First-principles data

* Mg<sub>2</sub>CdZnTe<sub>4</sub> [Cm, monoclinic], -1.5% uniaxial deformation along [001], cell otherwise fixed: GW (G0W0 from PBEsol) theoretical band gap 2.33 eV
* HfZrMo<sub>4</sub>O<sub>16</sub> [C2, monoclinic]: HSE06 hybrid DFT theoretical band gap 4.34 eV
* Cd<sub>2</sub>Zn<sub>3</sub>S<sub>3</sub>Se<sub>2</sub> [R3m, rhombohedral], uniaxial strain ε = +0.8% along [0001]: GGA-PBEsol theoretical band gap 1.08 eV
* Sc<sub>3</sub>GaAl<sub>4</sub>N<sub>8</sub> [Cm, monoclinic], (010)-plane biaxial strain: +2%, cell clamped out of plane: GGA-PBEsol theoretical band gap 2.94 eV
* CaNi<sub>3</sub>SiGe<sub>3</sub>O<sub>12</sub> [R-3, rhombohedral]: PBE0 theoretical band gap 4.81 eV
* C10H2F4O2Se [P-1]: HSE06+D3 theoretical band gap 4.01 eV
* Ti<sub>4</sub>Ni<sub>4</sub>GeSi<sub>3</sub> [Pm, monoclinic]: r2SCAN meta-GGA theoretical band gap 0.00 eV
* ZrNb2Si2C5 [P3m1]: r2SCAN meta-GGA theoretical band gap 0.00 eV